Simulation summary

compound, symmetry, case, theory, remark, principal ¹⁷O hyperfine value (smallest in size) [MHz], principal ¹⁷O hyperfine value (middle in size) [MHz], principal ¹⁷O hyperfine value (largest in size) [MHz], core-polarization part of the isotropic ¹⁷O hyperfine coupling [MHz]
o-HfO2, "Pca2_1, #29", "Si_Hf-H_i complex, charge 0, spin 1/2, about C1 symmetry, nucleus: O with 1 Si at 1.66 Å and 2 Hf at 2.10 to 2.26 Å, 1.66 Å from the atom with the most spin", hybrid DFT (HSE06), this charge is never the stable one; the electron may be partly the host's own, -29.3, -29.8, -56.3, 6.48
m-ZrO2, -, "Al_Zr-H_i complex, charge +1, spin 1/2, about C1 symmetry, nucleus: O with 3 Zr at 2.05 to 2.17 Å, 2.67 Å from the atom with the most spin", hybrid DFT (HSE06), "a lower, rearranged state exists", 1.00, 1.25, -30.2, 8.76